Calculated properties

Rb₂MgBr₄ (No. 139) by TDDFT on the F centre (PBE0, in an embedded cluster) → mean energy of the F centre's absorption band by TDDFT 2.42 eV, photon energy of the lowest part of the F centre's band by TDDFT 2.06 eV, splitting of the F centre's band by TDDFT 0.53 eV